DFT results

the GaH2 + Br⁻ channel of DEA to gaseous GaH2Br was studied in B2GP-PLYP-D3(BJ)//ωB97X-D3(BJ) (remark: not checked against measurements), where its reaction threshold energy from thermochemistry at 0 K equals 0.74 eV.
the gas-phase dissociative electron attachment e⁻ + SnCl2(OH)2 → SnCl2(OH) + OH⁻ was studied in B2GP-PLYP-D3(BJ)//ωB97X-D3(BJ) (remark: not checked against measurements), where its reaction threshold energy from thermochemistry at 0 K equals 1.88 eV.
dissociative ionization of gaseous Ru(OAc)2 by electron impact to give Ru(OAc), rearranged OAc⁺ and 2 outgoing electrons was studied in B2GP-PLYP-D3(BJ)//ωB97X-D3(BJ) (remark: not checked against measurements), where its reaction threshold energy from thermochemistry at 0 K equals 12.11 eV.
the gas-phase dissociative electron attachment e⁻ + ZnMe(NEtMe) → ZnMe + NEtMe⁻ was studied in r²SCAN-D4//ωB97X-D3(BJ) (remark: not checked against measurements), where its reaction threshold energy from thermochemistry at 0 K equals 2.30 eV.
Within CCSD(T)//ωB97X-D3(BJ), the gas-phase dissociative electron attachment e⁻ + AsH2(CF3) → AsH2 + CF3⁻ (remark: not checked against measurements) is found to have a reaction threshold energy from thermochemistry at 0 K of 0.93 eV.
Within ωB97M-V//ωB97X-D3(BJ), the gas-phase dissociative ionization e⁻ + MnMe(CO)3 → MnMe(CO)2 + CO⁺ + 2 e⁻ (remark: not checked against measurements; a ground state's spin is unsure) is found to have a reaction threshold energy from thermochemistry at 0 K of 14.78 eV.
Within B2GP-PLYP-D3(BJ)//ωB97X-D3(BJ), the gas-phase ion-pair formation e⁻ + InMe(nPr) → In(nPr)⁺ + CH3⁻ + e⁻ (remark: not checked against measurements) is found to have a reaction threshold energy from thermochemistry at 0 K of 7.91 eV.
the electron-induced loss of a singly charged fluorine cation from gas-phase IrF(CO)3 leaving neutral Ir(CO)3 and 2 free electrons was studied in B2GP-PLYP-D3(BJ)//ωB97X-D3(BJ) (remark: not checked against measurements), where its reaction threshold energy from thermochemistry at 0 K equals 22.01 eV.